DFT results

PBEsol on HSE06 geometries predicts that S(O)-Ca(Hf) in m-HfO2 (charge -1, spin 1/2, on the O site with 3 Hf at a mean 2.08 Å, about C1 symmetry, nucleus: Hf with 7 O at 2.05 to 2.25 Å and 1 S at 2.75 Å, 2.75 Å from the atom with the most spin) (remark: this charge is never the stable one; the isotropic part lacks core polarization) has a ¹⁷⁷Hf Fermi contact hyperfine interaction of -9.17 MHz and an axial part (A∥ − A_iso)/2 of the ¹⁷⁷Hf hyperfine tensor of 0.23 MHz. HSE06 predicts that O(i)-Zn(Si) in Si (net spin 1 μB at charge -1 and 0 μB at charge -2) (remark: the pair isn't bound at some charges; one vibration describes it poorly; such barriers missed their lab check, and real ones can be far lower) has a classical e⁻ capture barrier (CCD curve crossing, q_initial = -1) of 0.06 eV, an electron capture barrier from Marcus theory (initial charge state -1) of 0.02 eV and a Marcus barrier for hole capture in charge state -2 of 0.33 eV. DD-r2SCAN gives F on O's site in cubic Sc2O3 (Ia-3) (net spin 0 μB at charge +1 and 1 μB at charge 0) (remark: from an extrapolated curve; such barriers missed their lab check, and real ones can be far lower) a classical e⁻ capture barrier (CCD curve crossing, q_initial = +1) of 0.03 eV and an electron capture barrier from Marcus theory (initial charge state +1) of 0.04 eV. harmonic transition-state theory on optB88-vdW//rev-vdW-DF2 predicts that the reaction Ru(Me-amd)2(CO)2* → Ru(Me-amd)2(CO)* + CO* on Ru(0001) precovered with 7.5 O per nm² (1.59 nm² cell, Me-amd: N,N'-dimethylacetamidinate) (remark: the same calculation in rev-vdW-DF2 missed its lab check on clean surfaces' barriers; the barrier may be far too high, as the path may not begin at the reactant's lowest pose; may be too fast, as any rise to the separated fragments isn't counted) has a log10 k_f(200 °C) in s⁻¹ of 5.0, a log10 k_f(300 °C) in s⁻¹ of 6.4, a log10 k_f(400 °C) in s⁻¹ of 7.5 and a base-10 logarithm of the reaction probability per incident gas molecule at 300 °C, if not blocked by the layer of 0.0. ωB97X-D3(BJ) gives the gas-phase adduct of NbF5 with CH3SH preceding protonolysis to Nb(CH3S)F4 and HF (singlet) an entropy relative to the separated reactants at 298 K and 1 bar of -149.4 J/(mol K) and a Hirshfeld group charge Q of the atoms originating from the first reactant of -0.26 e. r2SCAN predicts that Cr on La's site in hexagonal La2O3 (P-3m1) (net spin 4 μB at charge -1 and 5 μB at charge -2, in a metastable form at charge -1) (remark: one charge is never the lowest (negative U); the spin is unsure; the host also self-traps holes; such energies were too low in their lab check) has a photon energy of vertical emission on hole capture at charge -2, if radiative of 2.54 eV. HSE06 (relaxed in HSE06) gives an O vacancy in amorphous In-Zn oxide (In:Zn = 5:1) (174-atom sample no. 4, Fermi level at the conduction band minimum, against ½O2) (remark: a learned potential made the glass; not checked against measurements) a site-minimum formation energy, charge +2 of 1.01 eV. PBEsol on HSE06 geometries gives H(i)-Ta(Zr) in monoclinic ZrO2 (charge -1, spin 1/2, about C1 symmetry, nucleus: O with 3 Zr at 2.15 to 2.20 Å, 1 H at 2.25 Å and 1 Ta at 2.25 Å, 2.25 Å from the atom with the most spin) a ¹⁷O isotropic hyperfine coupling constant of 1.53 MHz, a uniaxial hyperfine constant b of the oxygen-17 nucleus (A∥ = a + 2b) of -1.90 MHz, a ¹⁷O NQCC of 1.03 MHz and a ∫(ρ↑ − ρ↓) dV over the atom's Voronoi cell of 0.019 electrons. HSE06 gives the K(Ga) defect in GaN (charge -1, spin 1/2, about Cs symmetry, nucleus: Ga with 4 N at 1.93 to 1.95 Å, 4.59 Å from the atom with the most spin, mean of 2 alike) (remark: rough, as it's sensitive to the k-mesh; the isotropic part lacks core polarization) an A_iso(⁶⁹Ga) of 3.84 MHz and a b(⁶⁹Ga) (axial hf term, A∥ = a + 2b) of 2.77 MHz. HSE06 on r2SCAN+rVV10 geometries predicts that layered hexagonal (held flat) GaN with Mg on 8.33% of the cation sites and Zr on 8.33% of the cation sites (clamped to the wurtzite phase's (0001) plane at -2% biaxial strain, one quasi-random Ga40Mg4Zr4N48 cell) (remark: this method missed its lab check) has a calculated band gap (counting any defect levels) of 3.02 eV. r2SCAN predicts that H_i in a-In-Hf-O (In:Hf = 5:1) (Fermi level at the conduction band minimum, against ½H2) (remark: a learned potential made the glass; not checked against measurements) has a std. dev. of formation energy over sites, q = +1 of 0.15 eV and a site-to-site spread (1σ) in the formation energy of the -1 state with only the hydride counted for the -1 state of 0.33 eV. RPBE predicts that O interstitial at the Σ5 (310)[001] symmetric tilt GB in fcc Cu (one O atom per 0.20 nm² of boundary, pulled along its normal at 0 K with the lateral lattice held, 40-site bicrystal 3.6 Å across at its narrowest with boundaries 12 Å apart, strain counted from the clean bicrystal's length, tension positive) has a normal stress σ_n (ε = 14.25%) of 7.3 GPa, a normal stress σ_n (ε = 15%) of 7.0 GPa and a normal stress σ_n (ε = 18%) of 7.4 GPa. HSE06 predicts that P_Si–H near the SiO2-on-Si(001) interface, model 3 (3.4 Å into the Si from interface 1) (remark: one site in one model) has a M_tot (spin) for charge state +1 of 1 μB and a highest Hirshfeld atomic spin density, on P, q = +1 of 0.36 μB. r2SCAN+rVV10 predicts that the originally bare (1-102) face of alpha-Al2O3 after uptake of 0.8 HBr molecules per square nanometer (1.22 nm² cell) has a mean Bader charge of added Br bonded to 1 Al of -0.79 e and a ⟨d(Br–Al)⟩ for added Br bonded to 1 Al of 2.404 Å. r2SCAN+rVV10 gives the reaction SiH4 → SiH3* + H* (dissociative adsorption) on bare Au(111) (1.16 nm² cell) a Bader charge of reacting Si (TS) of 2.38 e and a Bader charge of reacting H (TS) of -0.07 e. HSE06-D3(BJ)//r2SCAN+rVV10 gives the etch step *Ta + *OH + HF(g) → *Ta-F + H2O(g) (HF turning OH into H2O) on amorphous Ta2O5 surface with a coverage of 4.7 OH/nm² (at a site with one Ta that starts bonded to O at 1.90, O at 1.90, O at 1.90, O at 2.04, O at 2.09 and O at 2.10 Å, 1.27 nm² cell) (remark: one patch of a glass that a learned potential made; the surface is metastable, as it has a lower form) a calculated electronic gap of the starting thin slab model, counting surface states of 4.80 eV, a slab HOMO energy vs. vacuum before the reaction step of -7.42 eV, a slab conduction band minimum (CBM) including surface states, relative to vacuum, before reaction of -2.62 eV, a calculated electronic gap of the thin product slab (surface states included, no gas-phase products present) of 4.76 eV, a slab HOMO energy vs. vacuum after reaction, with any gas-phase product removed of -7.75 eV and an E_LUMO − E_vac of the slab (after the step, any gaseous product desorbed) of -2.99 eV. PBEsol on r2SCAN geometries predicts that vacancy-mediated migration of potassium in NiSi (Pnma, orthorhombic) (on Si's site, paired with a vacancy of Si, axes b < a < c, rich limits set by the pure elements or spontaneous vacancies, ignoring other compounds) (remark: the same calculation in r2SCAN missed its lab check; an upper bound; diffusion in real samples may be far faster) has a Q with thermal equilibrium vacancies (Ni-rich limit) of 1.18 eV and a Q with thermal equilibrium vacancies (Si-rich limit) of 2.36 eV. LAK on r2SCAN geometries predicts that the β polymorph of Ga2O3 (C2/m) with 6.3×10²⁰ lead atoms per cm³ in place of 1.67% of its gallium atoms (periodic neutral impurity centers of C1h symmetry, 6 O in the first coordination shell, pristine r2SCAN lattice vectors, non-SOC calculation) (remark: not checked against measurements; another form is close in energy, and other methods may prefer it; one dopant per cell can't show mixed charge states) has a number of free carriers each dopant contributes to the host bands of 0.00. DD-RSH-CAM predicts that the K(i) defect in hexagonal MoTe2 (remark: a lower state may be missing; a less sure level; this method missed its lab check) has a (+1/0) charge transition level above the VBM of 1.00 eV and a (+1/0) charge transition level below the CBM of 0.14 eV. RPBE//rev-vdW-DF2 gives the reaction Al(CH3CH(CH2)CH3)2Cl* → Al(CH3CH(CH2)CH3)Cl* + CH3CH(CH2)CH3* on Al-terminated D023-ZrAl3(110) (remark: this method puts whole depositions too far uphill) a Δ_rE for separately adsorbed species of -0.52 eV. HSE06 on r2SCAN+rVV10 geometries gives perovskite BaTiO3 with 3 Nd for Ba and 3 Al for Ti in 8 formula units (one quasi-random cell, stress-free) (remark: not checked against measurements; the frozen 4f shell biases this method) a total energy minus the combined energy of 0.625 BaTiO3 and 0.375 NdAlO3, each in the perovskite structure of 246.0 meV per formula unit. B3LYP-D4/C-PCM gives the second intermediate in the aqueous cleavage of the Si-Ge bond of SiH2(GeH3)-GeH3 (a cluster model of SiGe) by water (6 further explicit waters, in pure water, associative path; at this point: with the bond broken and a new group on the center) an interatomic distance r(Si-Ge) for the bond to the departing group of 4.303 Å, an internuclear separation R(Si–O) of the new bond of 1.678 Å and an angle between the newly formed bond and the leaving-group bond of 41 °. HSE06 ΔSCF on r2SCAN geometries gives a Zn atom (with a share of the trapped electrons; neighbours O at 2.00, 2.06 and 2.12 Å; nearest metal Ga at 2.55 Å; 2.35 Å from the defect) at interstitial H (charge -1; as a hydroxyl; nearest metals Ga at 2.3 Å, Zn at 2.3 Å, Zn at 2.6 Å, Zn at 2.7 Å and Zn at 2.8 Å) in non-crystalline In–Ga–Zn oxide with [In]:[Ga]:[Zn] = 1:3:6 (remark: not checked against measurements; a learned potential made the glass; metals trap two of the electrons, and in HSE06 such forms are almost never as stable as charge +1; without the cell's charged background, about 0.2 eV higher per unit of positive charge) an E_B(Zn 2p) − ⟨E_B(Zn 2p, defect-free film)⟩ of 0.00 eV. HISS + one-dimensional multiphonon theory with HSE06 coupling predicts that the Ta(Al) defect in AlN (net spin 2 μB at charge 0 and 3 μB at charge -1) (remark: the carrier changes its orbital on the way; from an extrapolated curve; such values missed their lab check badly, and real capture can be far faster) has a direct nonradiative multiphonon electron capture cross section at T = 300 K, initial charge state 0 of 5.3e-14 cm².